Calculations on zirconium oxide (ZrO) [P4/nmm, No. 129] with DFT-r2SCAN yield a lowest ω<sub>opt</sub>(Γ) (< 0 if imaginary) of 166.2 cm⁻¹. With DFT-r2SCAN, we obtain for rubidium lanthanum fluoride (RbLaF<sub>4</sub>) [P4/mmm, No. 123] a lowest ω<sub>opt</sub>(Γ) (< 0 if imaginary) of 88.23 cm⁻¹, an isotropic average of the lattice thermal conductivity tensor at 300 K of 4.129 W/(m K), a phonon thermal conductivity perpendicular to the c-axis at 300 K of 4.863 W/(m K), a c-axis phonon thermal conductivity κ<sub>ph</sub> at T = 300 K of 2.663 W/(m K) and a direction-averaged lattice contribution to the thermal conductivity at 300 K with every element isotopically pure of 4.135 W/(m K). With GFN1-xTB (tight binding), we obtain for GeSiSn [C2/m, No. 12] (-2.4% equibiaxial strain in (100)) a lowest ω<sub>opt</sub>(Γ) (< 0 if imaginary) of 43.76 cm⁻¹. With DFT-r2SCAN, we obtain for barium silver bromide (BaAg<sub>2</sub>Br<sub>8</sub>) [I422, No. 97] (remark: doubtful: it relaxed to a cell whose proportions differ from the given one's by over 8%) a lowest ω<sub>opt</sub>(Γ) (< 0 if imaginary) of 30.63 cm⁻¹. Calculations on HfZrSi [P4/nmm] (on the lattice of HfTiSi) with DFT-r2SCAN yield a lowest ω<sub>opt</sub>(Γ) (< 0 if imaginary) of 107.5 cm⁻¹. With DFT-r2SCAN, we obtain for In3AlP2As2 [Amm2] (+1.5% uniaxial strain along [001], other dimensions held) a lowest ω<sub>opt</sub>(Γ) (< 0 if imaginary) of 48.22 cm⁻¹. Calculations on thallium lead iodide (TlPbI<sub>3</sub>) [I4/mcm, No. 140] with DFT-PBEsol yield a lowest ω<sub>opt</sub>(Γ) (< 0 if imaginary) of -34.59 cm⁻¹, a direction-averaged optical dielectric constant of 6.773 and a n<sub>∞</sub> (orientational average) of 2.603. Calculations on ordered GaP<sub>0.8</sub>Sb<sub>0.2</sub> [Imm2, No. 44] (-0.5% equibiaxial strain in (100)) with PET-MAD-S 1.6 (machine-learned potential) yield a lowest ω<sub>opt</sub>(Γ) (< 0 if imaginary) of 62.83 cm⁻¹. Calculations on Pb<sub>4</sub>SSe<sub>2</sub>Te [R3m, No. 160] (P = 2 GPa) with DFT-r2SCAN yield a lowest ω<sub>opt</sub>(Γ) (< 0 if imaginary) of 36.95 cm⁻¹. Calculations on the Cr-Sn compound CrSn<sub>2</sub> [P6<sub>2</sub>22, No. 180] with SevenNet-l3i5 (machine-learned potential) (remark: not the ground state) yield a lowest ω<sub>opt</sub>(Γ) (< 0 if imaginary) of 30.33 cm⁻¹. With DFT-r2SCAN, we obtain for HfAg2In [P2/m] (remark: doubtful) a lowest ω<sub>opt</sub>(Γ) (< 0 if imaginary) of 37.10 cm⁻¹. Calculations on rhombohedral BaBiO<sub>3</sub> (strained +3.38% in shear between [1-100] and [0001]) with optB88-vdW (remark: doubtful: the cells may differ in a second way, such as a distortion that only some of them made, so their differences needn't come from the stated change) yield a lowest ω<sub>opt</sub>(Γ) (< 0 if imaginary) of 79.66 cm⁻¹.